Computed values

1. non-crystalline InGaZnO₄, O atom (neighbours Ga at 1.90 Å (which has 5 O), Zn at 1.98 Å (3 O), In at 2.19 Å (4 O), In at 2.42 Å (4 O); 2.84 Å from the defect) at an O vacancy (charge +1; the missing O was bonded to 2 In, 1 Ga and 1 Zn; nearest metals Zn at 2.2 Å, In at 2.2 Å, In at 2.4 Å, Ga at 2.8 Å and Zn at 3.2 Å): LAK on r2SCAN geometries (remark: a learned potential made the glass; it may ionize in a larger cell; this form is never the stable one in HSE06) s-orbital spin population in the atom's PAW sphere 0.012 electrons, p-electron spin moment of the atom within its PAW sphere 0.059 electrons
2. AlN, Mn_Al center, ground-state configuration in each charge state: HSE06 (remark: not checked against measurements) Ω_rel at q = 0 2.8 Å3, slope of the defect formation energy versus biaxial strain in the (001) plane (tensile positive) for charge state 0 -125 meV/%, dE_f/dε (uniaxial stress ∥ [100], tensile ε > 0, q = 0) -45 meV/%
3. α-cristobalite SiO2(101) with 4.9 single silanols per nm², recoil ejection of OH from the surface, recoil group: whole OH, direction: outward normal, surface attachment: 1 O-Si bond, depth of group's O below highest atom: 0.18 Å, cell: 1.63 nm², temperature: 0 K: r2SCAN molecular dynamics (remark: not checked against measurements) residual outward E_trans of escaped OH (est., E_recoil = 7.357 eV) 0.24 eV, residual outward E_trans of escaped OH (est., E_recoil = 8.91 eV) 2.06 eV
4. Y₂ReC₂ (Pnma), at the r2SCAN equilibrium geometry, lattice constants ordered b < a < c: r2SCAN ρλ along the a axis at constant λ 19.4 ×10⁻¹⁶ Ω m², resistivity–mean free path product for transport along b, constant-λ approximation 28.4 ×10⁻¹⁶ Ω m², ρλ along the c axis at constant λ 34.4 ×10⁻¹⁶ Ω m², ρλ (constant λ, from direction-averaged σ) 25.9 ×10⁻¹⁶ Ω m²
5. HfZrO4 (Pc), Mn on Hf's site, net spin 3 μB at charge 0 and 4 μB at charge -1: HISS + one-dimensional multiphonon theory with HSE06 coupling (remark: the host also self-traps holes; near or past the s-wave limit, so it only shows fast capture; such values missed their lab check badly, and real capture can be far faster) direct non-radiative multiphonon capture cross-section for holes at 300 K, defect initially in charge state -1 1.1e-14 cm²
6. L12 LaPb₃, r²SCAN geometry: HSE06 + Boltzmann transport with a constant mean free path (remark: the same calculation in r2SCAN missed its lab check; the mean Hall coefficient's sign depends on the scattering that is assumed) ordinary R_H at 295 K (low-field limit, negative if electron-like) 1.34 ×10⁻¹⁰ m³/C
7. In-Zn-O in the amorphous phase (In:Zn at. ratio 1:1), O atom (bonded to 1 In and 4 Zn; 2.67 Å from the defect) at interstitial H (charge -1; as a hydroxyl; nearest metals Zn at 2.5 Å, Zn at 2.5 Å, Zn at 2.6 Å, In at 2.6 Å and In at 2.6 Å): r2SCAN (remark: not checked against measurements; a learned potential made the glass; metals trap two of the electrons, and in HSE06 such forms are almost never as stable as charge +1; without the cell's charged background, about 0.2 eV higher per unit of positive charge; with the core hole its sign may differ) initial-state oxygen 1s core-electron binding energy minus its mean value in the film without defects -0.17 eV, initial-state ΔBE(O 1s) vs. the same atom without the defect 0.20 eV
8. unimolecular gas-phase decomposition of W(CO)₂(NH₃) to W(CO)(NH₃) + CO: CCSD(T)//ωB97X-D3(BJ) (remark: not checked against measurements) bond dissociation energy (BDE) at 0 K 2.15 eV